Computed values

| crystal | symmetry | system | theory | remark | result |
|---|---|---|---|---|---|
| reaction Hf(NH3)Cp2Cl* → HfCp2Cl* + NH3* on Hf/N-terminated HfN(100) | - | - | harmonic transition-state theory on optB88-vdW//rev-vdW-DF2 | the same calculation in rev-vdW-DF2 missed its lab check on barriers | log10 of the forward rate constant in s⁻¹ at 200 °C 8.5; log10 of the forward rate constant in s⁻¹ at 300 °C 9.4; log10 of the forward rate constant in s⁻¹ at 400 °C 10.0; log10 of the reverse reaction rate per site in s⁻¹ at unit coverages and 300 °C -5.0 |
| parallel bilayer of GaSe-type AlSe in AbbA BccB stacking | - | site letters run upward through the stack, cations lowercase and anions uppercase | r2SCAN+rVV10 | not checked against measurements | electrostatic potential difference (vacuum above minus vacuum below) 2.0 mV; average electrostatic potential at the top-layer atoms relative to the bottom-layer atoms 0.8 mV; Δn_e transferred from the lower to the upper layer 0.15 ×10¹² cm⁻² |
| amorphous In-Ga-Zn oxide (In:Ga:Zn = 2:3:1) | - | In atom (bonded to 5 O; 3.99 Å from the defect) at an O vacancy (charge 0; the missing O was bonded to 2 Ga and 1 Zn; nearest metals Ga at 1.5 Å, Zn at 1.8 Å, In at 2.5 Å, Ga at 3.0 Å and Zn at 3.2 Å) | HSE06 on r2SCAN geometries | such values missed their lab check, which had only other elements; a learned potential made the glass | ¹¹⁵In quadrupole coupling C_Q (eQV_zz/h) -374 MHz |
| one silicon atom on suspended defect-free graphene | - | - | rev-vdW-DF2 on r2SCAN+rVV10 geometries | barely checked against measurements | binding energy at the most stable site (relative to the free atom, positive if bound) 0.68 eV |
| m-hafnium oxide | - | S_O-C_O associate, most stable configuration of each charge state | r2SCAN | not checked against measurements | relaxation volume in charge state +1 with the Fermi level at the valence band maximum 5.6 Å3; defect relaxation volume in charge state +1 at E_F = E_CBM 6.5 Å3 |
| hydrogen interstitial (H_i) in amorphous SnO2 | - | - | HSE06 | a learned potential made the glass; not checked against measurements | σ of the lowest one-hop proton barrier to another O over sites, charge +1 0.31 eV |
| BN | F-43m | Mg on B's site next to Mg on B's site, charge 0, spin 1, about C2v symmetry, nucleus: N with 4 B at 1.54 to 1.58 Å, 2.38 Å from the atom with the most spin, mean of 4 alike | r2SCAN on HSE06 geometries | probably depends on the cell's size; in a test radical the isotropic part was over 25% off the all-electron value | ¹⁴N isotropic hyperfine coupling constant 2.02 MHz; dipolar hyperfine coupling T of ¹⁴N (A∥ = A_iso + 2T) 1.19 MHz |
| gaseous Ca(allyl)2 | - | name: bis(allyl)calcium | binary-encounter-Bethe (BEB) theory on G0W0 levels//ωB97X-D3(BJ) | not checked against measurements | electron impact energy at maximum σ_ion 65 eV |
| CHC(O)CO* fragmentation step giving CHCO* + CO* on an Ir(100) slab | - | - | RPBE//rev-vdW-DF2 | not checked against measurements | ΔE_rxn (species adsorbed separately) -1.63 eV |
| single Bi adatom on Mo(110)-(2×1)-O with 0.5 ML of O in threefold hollow sites | - | adsorption only, no surface reaction | r2SCAN+rVV10 | this method missed its lab check | E_b = E_slab + E_atom − E_slab+atom 2.92 eV |
| amorphous Na2Si2O5 | - | reaction Na-O + NH3 → Na-NH2 + H-O of one molecule with one Na-O bond, at one 2.27 Å bond picked for a low transition state, with the attacked Na bonded to 4 O, and the leaving O to 1 Si and 3 Na at angles of 88°, 120° and 139° to the bond | r2SCAN+rVV10 | a learned potential made the glass; other bonds change too; includes a lasting rearrangement of the glass | ZPE(pre-reaction complex) − ZPE(free molecule) − ZPE(empty glass) 0.12 eV; zero-point vibrational energy correction to the reaction energy (isolated molecule and bare glass as reactants) 0.06 eV |
| Sn segregated to the coincidence interface between Mo(110) and Si-terminated 3C-SiC(111) | - | 1 solute per 0.84 nm², 6:5 surface unit cell match, twist angle 19.5°, SiC strain 2.3% and 0.2% | PBEsol | the same calculation in r2SCAN missed its lab check; an idealized interface, with no sites tried inside the SiC | Rice-Wang strengthening energy per solute atom (positive = strengthening, negative = embrittling), solute remaining on the Mo surface -2.46 eV |
| short-circuited Pt(001)/BaTiO3(001)/Pt(001) capacitor with a tetragonal P4mm film | - | BaO-terminated, 17 cation planes thick, fcc Pt electrodes lattice-matched to the film, sharp monodomain model, top interface's terminal cations fully replaced by Sr, P pointing up, toward the top interface | PBEsol with a finer k-mesh on r2SCAN+rVV10 geometries | the same calculation in HSE06 missed its lab check | n-type SBH (polarization away from the interface) 0.55 eV; Φ_n (P pointing toward the interface) 0.47 eV; hole barrier height for polarization directed away from the interface 1.28 eV; hole Schottky barrier height with polarization pointing toward the interface 1.35 eV |
| Zn- and W-codoped o-ZrO2 (Pca2₁), Zn at 6.25% and W at 6.25% of the cation sublattice | - | zero stress, single Zr28Zn2W2O64 SQS, single domain, axis 1 ∥ long axis, axis 3 ∥ P (fluorite reference) | r2SCAN | not checked against measurements | piezoelectric stress constant e33 -1.93 C m⁻²; piezoelectric stress constant e31 -3.28 C m⁻²; piezoelectric stress constant e32 -2.40 C m⁻²; piezoelectric stress constant e15 -0.44 C m⁻²; piezoelectric stress constant e24 0.71 C m⁻² |
| glassy GeSe | - | one H2O molecule, at the minimum-energy site of one simulation cell, centre 3.1 Å from the closest atom of the guest-free glass, closest contact O···Ge = 3.01 Å | r2SCAN on r2SCAN+rVV10 geometries | not checked against measurements; a learned potential made the glass | energy of solution from the gas phase (negative if energetically favourable) -0.47 eV |
| reaction Al(hfac)(CH3)* → Al(hfac)* + CH3* on Rh(100) | - | hfac: hexafluoroacetylacetonate | harmonic transition-state theory on r2SCAN+rVV10//rev-vdW-DF2 | the same calculation in rev-vdW-DF2 missed its lab check on barriers | log10 of the forward rate constant in s⁻¹ at 200 °C 5.7; log10 of the forward rate constant in s⁻¹ at 300 °C 6.8; log10 of the forward rate constant in s⁻¹ at 400 °C 7.5; log10 of the reverse reaction rate per site in s⁻¹ at unit coverages and 300 °C 10.0 |
| amorphous ternary oxide containing indium and zinc in a mole ratio of 1 to 5 | - | O atom (bonded to 4 Zn; 3.04 Å from the defect) at interstitial H (charge -1; as H on metal; nearest metals Zn at 1.7 Å, In at 1.9 Å, Zn at 2.7 Å, Zn at 2.8 Å and Zn at 3.0 Å) | LAK on r2SCAN geometries | such values missed their lab check; a learned potential made the glass; usually not the lowest form at this charge; includes a lasting rearrangement of the glass | nuclear quadrupole coupling constant C_Q of ¹⁷O 2.19 MHz |
| β-Si3N4(0001) with 6.0 NH2 and 6.0 NH per nm², then modified (added HF: 1.3 per nm²) | - | recoil ejection of HF from the surface, kick along the outward normal to the group HF as a whole, which has no covalent bonds to the surface and whose F lies 0.94 Å below the highest atom, 1.50 nm² cell at 0 K | r2SCAN | - | intra-group F-H bond length in the unkicked structure 1.07 angstrom; H-N distance at its nearest contact with the surface (before the kick) 1.40 Å; total QTAIM charge of the group prior to recoil -0.14 e; Bader effective charge of the struck fluorine atom before momentum transfer -0.81 e |
| transition state for conversion of BBr2NH2 and NH3 into BBr(NH2)2 and HBr by homogeneous vapor-phase protonolysis | - | on the singlet surface | ωB97X-D3(BJ) | - | d(H–Br) of the forming bond 2.01 angstrom; MBO of the forming H–Br bond 0.31 |
| alpha-gallium nitride | - | Si_i, defects of charge +2 at 1 × 10²⁰ cm⁻³, no scattering by free electrons or holes | r2SCAN + T-matrix and Boltzmann transport | this method missed its lab check on dopants that give free carriers; the defect's scattering is probably a little low; its structure depends on the supercell's size | mode-averaged phonon-defect scattering rate at ν = 1 THz 0.12 ns⁻¹; mode-averaged phonon-defect scattering rate at ν = 1.5 THz 0.72 ns⁻¹; mode-averaged phonon-defect scattering rate at ν = 2 THz 2.9 ns⁻¹; mode-averaged phonon-defect scattering rate at ν = 3 THz 66 ns⁻¹; mode-averaged phonon-defect scattering rate at ν = 4 THz 100 ns⁻¹; mode-averaged phonon-defect scattering rate at ν = 6 THz 120 ns⁻¹ |
| Zr-doped anatase TiO2 (I41/amd) with 6.25% of the Ti sites substituted (1.8×10²¹ cm⁻³) | - | periodically repeated neutral dopants, lattice constants fixed at the undoped r2SCAN values, no SOC | HSE06 on r2SCAN geometries | not checked against measurements | cell volume times rms matrix element of the dopant potential between conduction states separated by 0.66 Å⁻¹ and lying 0.12 eV from the band edge 39 eV Å³ |
| sphalerite zinc telluride | - | V_Te, total magnetic moment 0 μB for q = +2 and 1 μB for q = +1 | r2SCAN | one charge is never the lowest (negative U); such energies were too low in their lab check | vertical electron photoionization energy of the defect in charge state +1 1.47 eV; vertical emission energy for radiative hole capture at charge state +1 0.33 eV; E_abs for hole photoemission to the valence band from q = +2 (vertical) 1.79 eV |
| gaseous ZnCl(acac) | - | name: (acetylacetonato)chlorozinc | G0W0@ωB97X-D3(BJ)//ωB97X-D3(BJ) | not checked against measurements | binding energy of occupied level 26 counted down from the HOMO, degenerate levels counted once 25.3 eV; binding energy of occupied level 27 counted down from the HOMO, degenerate levels counted once 32.1 eV |
| Sb diffusion along the Rh(111)/Ti-terminated TiN(111) coincidence interface | - | coincidence-site match of 16:13 surface cells, θ = 13.9°, TiN strain -0.4%, -0.4% | RPBE | the same calculation in r2SCAN missed its lab check; an idealized interface | segregation energy relative to the most stable site in bulk Rh (negative = favourable) -0.24 eV |
| ordered Hf0.5Zr0.5O2 | Pc, #7 | V_Zr-V_O associate, O site, CN = 1 Hf + 2 Zr, ⟨d⟩ = 2.11 Å, M = 0 μB (q = -2) and 1 μB (q = -3) | HSE06 | such values missed their lab check | relaxation energy in charge state -2, from the equilibrium geometry of charge state -3 1.19 eV; Huang–Rhys S of the final charge state -2 after a vertical transition at the geometry of charge state -3 35; effective phonon energy ħΩ in charge state -2, along the -2/-3 configuration coordinate 29 meV; relaxation energy in charge state -3, from the equilibrium geometry of charge state -2 1.05 eV; Huang–Rhys S of the final charge state -3 after a vertical transition at the geometry of charge state -2 30; effective phonon energy ħΩ in charge state -3, along the -2/-3 configuration coordinate 28 meV |
| quartz-type germanium dioxide | - | Al_Ge, μ_tot(q = +1) = 2 μB, μ_tot(q = 0) = 1 μB, q = 0 in a metastable atomic configuration | DD-r2SCAN | - | configuration coordinate displacement ΔQ for the +1/0 transition 2.85 amu^½ Å; max. atomic displacement, +1/0 0.20 angstrom |
| interstitial oxygen in amorphous indium gallium oxide (In:Ga = 1:2) | - | where, in charge state 0, a peroxide bond joins an O with 1.91 and 1.94 Å bonds to Ga and an O with 1.99 and 2.03 Å bonds to Ga, E_F at the conduction band bottom, referenced to half the energy of O2 | HSE06 (relaxed in HSE06) | a learned potential made the glass; not checked against measurements, and a related check on crystals missed; one site in one model; includes a lasting rearrangement of the glass | formation energy in charge state -1 0.31 eV; formation energy in charge state -2 -1.24 eV |
| α-cristobalite SiO2(101) with 4.9 single silanols per nm² | - | band of the bend of CH bonded to two C and Ru (mixed with the skeletal bend at CH bonded to two C and Ru; the 6th highest in wavenumber of 6 such; 5 modes per cell) at the reacting site before the step O-Ru(C5H5)(CO)2* + H2O → O-Ru(OH)(CO)2* + CpH (earlier: RuCpEt(CO)2 binds at O-H and loses Et as C2H6), 1.6 nm² cell | r2SCAN+rVV10 | - | share of the assigned vibration in the band 76 % |
| amorphous In-Ga oxide (In:Ga = 1:5) | - | Ga atom (bonded to 4 O; 2.06 Å from the defect) at an O vacancy (charge +2; the missing O was bonded to 1 In and 2 Ga; nearest metals Ga at 2.1 Å, In at 2.3 Å, Ga at 3.1 Å, Ga at 3.5 Å and In at 3.6 Å) | r2SCAN | such values missed their lab check; a learned potential made the glass; the sign means little, as η is near 1 | C_Q(⁷¹Ga) -23.4 MHz; EFG tensor asymmetry 0.93 |
| W substituting for Ir at the Σ3 (112)[1-10] symmetric tilt grain boundary in CsCl-type IrAl | - | one solute atom per 0.88 nm² | RPBE | not checked against measurements | segregation energy at the most stable site, relative to a substitutional site in bulk IrAl (negative = favorable segregation) -0.12 eV |
| hydroxylated α-Al2O3(0001) slab carrying 15.3 bridging OH groups per square nanometer of surface | - | C atom (in C7H9Ru; bonded to H, 2 C and Ru; one of 4 alike) of the adsorbed product of the step O-H* + Ru(EtCp)2 → O-Ru(EtCp)* + EtCpH, 0.73 nm⁻² coverage | HSE06 ΔSCF on r2SCAN+rVV10 geometries | not checked against measurements; the product may have lower forms | core-level C 1s binding-energy shift (relative to C bonded to H, 2 C and Ru in gaseous Ru(EtCp)2, the lower in binding energy of 2 such) -1.27 eV |
| niobium carbide | Fm-3m, #225 | vacancy-assisted gallium migration, Nb sublattice, paired with V_Nb, rich limits at the elemental references or the onset of spontaneous vacancy formation, other compounds not considered | r2SCAN | this method missed its lab check; diffusion in real samples may be far faster | activation energy of diffusion with equilibrium vacancies, Nb-rich 7.30 eV; activation energy of diffusion with equilibrium vacancies, C-rich 7.24 eV |